formula, space group, system, functional, result
Au2 La3 Si4(010) slab, C2/m, t_film = 8.5 Å, DFT-r2SCAN, nearest-neighbor distance averaged over all atoms 2.628 Å; distance between the top and bottom atomic planes of the slab 6.367 Å; shortest interatomic contact 2.333 Å
Ru3 Sc1 Sn2(10-10) slab, P-3m1, t_film = 3.9 Å, DFT-r2SCAN, nearest-neighbor distance averaged over all atoms 2.491 Å; distance between the top and bottom atomic planes of the slab 4.424 Å; shortest interatomic contact 2.296 Å
ErRu2Si2, I4/mmm, "(100) surface, 8.3 Å film", DFT-PBEsol, nearest-neighbor distance averaged over all atoms 2.489 Å; distance between the top and bottom atomic planes of the slab 6.234 Å; shortest interatomic contact 2.323 Å
Zr3Co2PdAl3, P-62m, "(10-10) surface, 18.0 Å film", DFT-r2SCAN, nearest-neighbor distance averaged over all atoms 2.568 Å; distance between the top and bottom atomic planes of the slab 16.73 Å; shortest interatomic contact 2.488 Å
C1 Ti1 V1(110) slab, I4_1md, t_film = 6.4 Å, DFT-r2SCAN, nearest-neighbor distance averaged over all atoms 1.998 Å; distance between the top and bottom atomic planes of the slab 4.581 Å; shortest interatomic contact 1.935 Å
In3Al2N3P2, Cm, "(010) surface, 7.2 Å film", DFT-r2SCAN, nearest-neighbor distance averaged over all atoms 2.037 Å; distance between the top and bottom atomic planes of the slab 6.909 Å; shortest interatomic contact 1.790 Å
tetragonal molybdenum monoboride(100) slab, -, t_film = 7.8 Å, DFT-r2SCAN, nearest-neighbor distance averaged over all atoms 2.043 Å; distance between the top and bottom atomic planes of the slab 6.253 Å; shortest interatomic contact 1.766 Å
Co3 Rh2(11-20) slab, R-3m, t_film = 10.3 Å, DFT-r2SCAN, nearest-neighbor distance averaged over all atoms 2.447 Å; distance between the top and bottom atomic planes of the slab 9.126 Å; shortest interatomic contact 2.323 Å
PbZrF6 (lead hexafluorozirconate), -, "(110)-oriented film, ~9 Å thick, outermost F replaced by Cl", DFT-PBEsol, nearest-neighbor distance averaged over all atoms 2.175 Å; geometric thickness (center to center of the outermost atoms) 9.737 Å; nearest-neighbor distance between a substituted site and the rest of the film 2.531 Å
Co5 Ga1 Mn6(010) slab, Cmmm, t_film = 18.1 Å, DFT-r2SCAN, nearest-neighbor distance averaged over all atoms 2.479 Å; distance between the top and bottom atomic planes of the slab 16.47 Å; shortest interatomic contact 2.446 Å
Mg2In5Bi, Pbam, "(100) surface, 10.2 Å film", DFT-PBEsol, nearest-neighbor distance averaged over all atoms 3.041 Å; distance between the top and bottom atomic planes of the slab 8.682 Å; shortest interatomic contact 2.957 Å
Pb3SSeTe, P21/m, "(110) surface, 7.7 Å film", DFT-HSE06, nearest-neighbor distance averaged over all atoms 2.787 Å; distance between the top and bottom atomic planes of the slab 6.627 Å; shortest interatomic contact 2.587 Å
Co1 Fe1 Ni3(001) slab, Cmcm, t_film = 5.2 Å, DFT-r2SCAN, nearest-neighbor distance averaged over all atoms 2.419 Å; distance between the top and bottom atomic planes of the slab 3.475 Å; shortest interatomic contact 2.393 Å
RhPt2Ni2Al5, P4/mmm, "(110) surface, 4.2 Å film", DFT-r2SCAN, nearest-neighbor distance averaged over all atoms 2.487 Å; distance between the top and bottom atomic planes of the slab 2.229 Å; shortest interatomic contact 2.432 Å
Au2 Sb1 Sr2(010) slab, Immm, t_film = 9.9 Å, DFT-r2SCAN, nearest-neighbor distance averaged over all atoms 2.997 Å; distance between the top and bottom atomic planes of the slab 9.541 Å; shortest interatomic contact 2.727 Å
Ba3Sc2Bi4, C2/m, "(010) surface, 9.9 Å film", DFT-PBEsol, nearest-neighbor distance averaged over all atoms 3.014 Å; distance between the top and bottom atomic planes of the slab 7.989 Å; shortest interatomic contact 2.751 Å